{"compound": "HfTeSe4", "space_group": "P2/m, No. 10", "system": "two-dimensional crystal, 4-layer", "method": "DFT-LDA", "CBM depth below vacuum [eV]": 4.96}
{"compound": "Al5P2AsSb2", "space_group": "Imm2", "method": "HSE06 hybrid DFT", "E_f [eV/atom]": -0.49}
{"compound": "LaScAgGa (110) surface", "space_group": "F-43m, No. 216", "system": "7.6 Å thick film", "method": "r2SCAN meta-GGA", "average nearest-neighbour interatomic distance [Å]": 2.982, "extent of the slab's atomic coordinates along the surface normal [Å]": 5.517, "minimum distance between any two atoms [Å]": 2.917}
{"compound": "CaScSb", "space_group": "I4/mmm", "system": "(100) surface, 6.7 Å film", "method": "DFT (PBEsol)", "workfunction [eV]": 3.32}
{"compound": "CaCuO2", "space_group": "Cmmm, No. 65", "method": "PBEsol+SOC", "theoretical bandgap energy [eV]": 0.00, "experiment": "CaCuO2 (P4/mmm): band gap = 1.5 eV"}
{"compound": "Cd5HgS6", "space_group": "P2, No. 3", "system": "Bi substitutional on S (next to 4 Cd), substituted fraction x = 1/12", "method": "DFT-LDA", "remark": "doubtful", "M_tot per cell [μB]": 0.009, "largest local spin magnetic moment μ_spin [μB]": 0.002}
{"compound": "mitrofanovite Pt3Te4", "system": "B substitutional on Te (site 2 of 2), substituted fraction x = 1/16", "method": "r2SCAN meta-GGA", "substitution energy E_sub [eV]": 1.89}
{"compound": "TbIr2Ge2", "space_group": "P4/nmm", "method": "DFT (PBEsol)", "cell parameter a [Å]": 4.171, "unit-cell parameter c [Å]": 10.06, "mass per unit volume [g/cm³]": 13.07, "average nearest-neighbour interatomic distance [Å]": 2.580, "minimum distance between any two atoms [Å]": 2.393, "experiment": "a = 4.144, c = 10.222 Å"}
{"compound": "ScOBr", "system": "two-dimensional crystal", "method": "TASK", "CBM depth below vacuum [eV]": 3.39}
{"compound": "HfNb2Te6", "space_group": "C2/m, No. 12", "system": "two-dimensional crystal, 2-layer", "method": "r²SCAN+D3(BJ)", "average nearest-neighbour interatomic distance [Å]": 2.801, "separation of the outermost nuclei along the surface normal [Å]": 10.53, "average layer-to-layer distance [Å]": 6.787}
{"compound": "Fe2Ge (101) surface", "space_group": "I4/mmm, No. 139", "system": "11.3 Å thick film", "method": "r²SCAN+rVV10", "remark": "doubtful: it includes the strain energy of another functional's geometry", "surface energy per unit area [J m-2]": 1.86}
{"compound": "MnAl5", "space_group": "P2_1/m, No. 11", "method": "DFT (PBEsol)", "electronic DOS in a window of about ±0.4 eV centered on the Fermi energy [states/eV per atom]": 0.562}
{"compound": "YZr5N6", "space_group": "C2/m", "system": "neutral Zr vacancy (site 2 of 3), 36-atom cell, from the pure elements", "method": "r2SCAN meta-GGA", "E_form [eV]": 2.78}
{"compound": "Ga2Al2Te3Se3", "space_group": "P1, No. 1", "method": "PET-OMat-S (machine-learned potential)", "G_VRH [GPa]": 18.94, "aggregate Young's modulus Y (VRH) [GPa]": 45.84, "highest Γ-point phonon frequency of the simulation cell [cm^-1]": 346.0, "GaAlTe3–GaAlSe3 mixing energy (Cc endmembers as reference) [meV atom⁻¹]": 24.32, "Poisson's ratio (Hill)": 0.210, "isotropic aggregate VP [km s⁻¹]": 3.343}
{"compound": "K2PdF6", "space_group": "P-3m1, No. 164", "system": "neutral interstitial Pd, 27-atom host supercell", "method": "HSE06 hybrid DFT", "theoretical HOMO-LUMO energy gap ΔEHL [eV]": 1.760}
{"compound": "ordered GaP0.2Sb0.8", "space_group": "Imm2, No. 44", "method": "HSE06 hybrid DFT", "remark": "doubtful: it includes the strain energy of another functional's geometry", "E_f [eV/atom]": -0.27}
{"compound": "La2Au4Al3Si", "space_group": "P-4m2, No. 115", "system": "Pd substitutional on Au (site 1 of 3), substituted fraction x = 1/16", "method": "HLE17", "electronic DOS in a window of about ±0.4 eV centered on the Fermi energy [states/eV per atom]": 0.984}
{"compound": "Ba3Sr2In4 (10-11) surface", "space_group": "P-3m1, No. 164", "system": "9.2 Å thick film", "method": "HSE06 hybrid DFT", "remark": "doubtful: it includes the strain energy of another functional's geometry", "surface energy per unit area [J m-2]": 0.48}
{"compound": "NiSeO3 (100) surface", "space_group": "Pnma, No. 62", "system": "5.8 Å thick film", "method": "PBEsol+DMFT", "remark": "not the ground state", "largest persistent d-electron local moment in the paramagnet [μB]": 1.894, "largest instantaneous d-shell moment m_inst [μB]": 1.925}
{"compound": "La3Au2Si4 (010) surface", "space_group": "C2/m, No. 12", "system": "6.4 Å thick film", "method": "BEEF-vdW", "electronic DOS in a window of about ±0.2 eV centered on the Fermi energy [states/eV per atom]": 0.641}
{"compound": "InSn2Br5", "space_group": "Fmmm, No. 69", "system": "Zn substitutional on In, substituted fraction x = 1/4", "method": "PET-OMat-S (machine-learned potential)", "remark": "doubtful: the cell's symmetry or starting geometry may have kept it from a lower structure", "substitution energy E_sub [eV]": 1.79}
{"compound": "Mn3As", "space_group": "P21/m", "system": "Ge substituting for As, 1 in 8", "method": "r2SCAN meta-GGA", "remark": "doubtful", "cell parameter a [Å]": 3.783, "unit-cell parameter b [Å]": 3.789, "unit-cell parameter c [Å]": 8.496, "average distance from the dopant site to its 9 nearest neighbors [Å]": 2.614, "relative change in mean atomic volume [%]": 0.415}
{"compound": "Zr4AuC2As", "space_group": "P-6m2", "system": "Ta substituting for Zr (site 2 of 2), 1 in 16", "method": "HSE03", "electronic DOS in a window of about ±0.4 eV centered on the Fermi energy [states/eV per atom]": 0.449}
{"compound": "Ta4WC2N3", "space_group": "P3m1", "system": "neutral N-on-C antisite (next to 6 Ta), 40-atom cell, from the pure elements", "method": "DFT (PBEsol)", "E_form [eV]": -2.09}